Compound  Symmetry  Case  Functional  Remark  Isotropic component of the ⁹¹Zr hyperfine tensor [MHz]
ordered Hf0.5Zr0.5O2  Pc, no. 7  W_Hf, polar orthorhombic phase, Hf and Zr in alternate (001) planes, charge +1, spin 1/2, about C1 symmetry, nucleus: Zr with 7 O at 2.03 to 2.28 Å, 3.49 Å from the atom with the most spin  DD-PBE0 on HSE06 geometries  hardly checked against measurements for such a metal; the isotropic part is numerically unsure by about 3 MHz; the isotropic part lacks core polarization  -8.55
monoclinic ZrO2  P21/c  C on O's site next to Si on Zr's site, charge +1, spin 1/2, on the O site with 4 Zr at a mean 2.21 Å, about C1 symmetry, nucleus: Zr with 7 O at 2.02 to 2.31 Å, 3.21 Å from the atom with the most spin  PBEsol on HSE06 geometries  this charge is never the stable one; the isotropic part is numerically unsure by about 3 MHz; the isotropic part lacks core polarization  -10.9